Calculated properties

ReRuB4 (P-6m2), neutral Re vacancy, 24-atom cell / r2SCAN+rVV10 / DOS near EF (about ±0.4 eV) 0.302 states/eV per atom
Ni6InAs (P4/mmm), neutral In-on-As antisite, 32-atom cell / WC / DOS near EF (about ±0.4 eV) 0.814 states/eV per atom / maximum local spin moment 0.002 μB
Sb2Ga2Se4TeS (Pm, monoclinic) / DFT (PBE) / DOS near EF (about ±0.4 eV) 0.235 states/eV per atom
MnP-type platinum silicide, neutral silicon interstitial, 32-atom cell / DFT (PBEsol) / DOS near EF (about ±0.4 eV) 0.326 states/eV per atom
Al4HfZrC5 (Cm, monoclinic) / DFT-LDA / DOS near EF (about ±0.4 eV) 0.158 states/eV per atom
Be (P63/mmc) / PW91 / DOS near EF (about ±0.4 eV) 0.066 states/eV per atom
Na2Al2SiGe (P4mm, tetragonal) / DFT (r2SCAN) / DOS near EF (about ±0.4 eV) 0.114 states/eV per atom
Li5Al4 (C2/m, monoclinic), aluminum-site germanium (next to 3 Al and 11 Li), 1 in 32 / DFT-LDA / DOS near EF (about ±0.4 eV) 0.161 states/eV per atom
Fe3Co5 (Pmm2, orthorhombic), iron-site ruthenium (site 3 of 3), 16.7% Ru / DFT (PBE) / DOS near EF (about ±0.4 eV) 1.025 states/eV per atom / spin polarisation near the Fermi level -58.89 % / net magnetic moment of the simulation cell (spin only) 32.04 μB / maximum local spin moment 2.743 μB
Fe8CN (Fm-3m) / r2SCAN+rVV10 / DOS near EF (about ±0.4 eV) 0.723 states/eV per atom / spin polarisation near the Fermi level -61.19 % / maximum local spin moment 3.098 μB
Pt2Al3 (P-3m1), neutral Pt-on-Al antisite (6-fold site), under -0.8% of biaxial strain in the (0001) plane, 45-atom cell / DFT (PBEsol) / DOS near EF (about ±0.4 eV) 0.232 states/eV per atom
Hf2Zr3TaN6 (P3m1, trigonal) / DFT (PBEsol) / DOS near EF (about ±0.4 eV) 0.288 states/eV per atom
TiRuNiAl (P4mm, tetragonal), titanium-site scandium, 25% Sc / RPBE / DOS near EF (about ±0.4 eV) 0.390 states/eV per atom
Ti3Ta2Si3 (Ama2, orthorhombic) / DFT (PBEsol) / DOS near EF (about ±0.4 eV) 0.767 states/eV per atom
HfNbV4 (R-3m) / DFT (PBE) (remark: doubtful) / DOS near EF (about ±0.4 eV) 1.480 states/eV per atom
NbWTi2O8 (Cm, monoclinic) / DFT (PBE) / DOS near EF (about ±0.4 eV) 0.170 states/eV per atom
AuLiGa (F-43m) / MS2 / DOS near EF (about ±0.4 eV) 0.412 states/eV per atom
Hf2ZrTiN4 (Pmmm, orthorhombic) / PW91 / DOS near EF (about ±0.4 eV) 0.337 states/eV per atom
rhodium metal, neutral interstitial nitrogen, 27-atom cell / LAK / DOS near EF (about ±0.4 eV) 1.287 states/eV per atom
ScRuFe2O6 (R3, rhombohedral), neutral iron-site vacancy (3-fold site), 40-atom cell / DFT (PBE) / DOS near EF (about ±0.4 eV) 0.481 states/eV per atom / spin polarisation near the Fermi level 10.13 %
(010)-oriented chromium arsenide surface (Pnma, orthorhombic), 3.6 Å film / DFT (r2SCAN) / DOS near EF (about ±0.4 eV) 0.310 states/eV per atom / spin polarisation near the Fermi level 84.43 % / maximum local spin moment 3.023 μB
TbAl4 (Imma) / DFT (r2SCAN) (remark: doubtful) / DOS near EF (about ±0.4 eV) 0.764 states/eV per atom / spin polarisation near the Fermi level -64.68 %
tungsten / DFT (r2SCAN) / DOS near EF (about ±0.4 eV) 0.417 states/eV per atom
alpha-zirconium, neutral interstitial nitrogen, 36-atom cell / DFT (PBE) / DOS near EF (about ±0.4 eV) 1.060 states/eV per atom
ScNi2Si2 (I4/mmm, tetragonal) / WC / DOS near EF (about ±0.4 eV) 0.642 states/eV per atom
Pt10AuAlP2 (Pmmm, orthorhombic) / DFT (PBE) (remark: doubtful) / DOS near EF (about ±0.4 eV) 0.461 states/eV per atom
NbTaSi2 (Pmm2, orthorhombic) / WC / DOS near EF (about ±0.4 eV) 0.407 states/eV per atom
Pt (Fm-3m) / DFT (PBE) (remark: doubtful) / DOS near EF (about ±0.4 eV) 1.575 states/eV per atom
WMoN2 (P3m1, trigonal), molybdenum-site tantalum (site 1 of 2), 12.5% Ta / DFT (r2SCAN) / DOS near EF (about ±0.4 eV) 0.339 states/eV per atom
ZrGa2 (Cmmm, orthorhombic) / DFT-LDA / DOS near EF (about ±0.4 eV) 0.360 states/eV per atom
Si4Sn3Ge (P-43m, cubic), neutral silicon-site vacancy, 32-atom cell / DFT-LDA / DOS near EF (about ±0.4 eV) 0.209 states/eV per atom
titanium trialuminide (C2/m, monoclinic), titanium-site tantalum, 1 in 8 / DFT (PBE) / DOS near EF (about ±0.4 eV) 0.363 states/eV per atom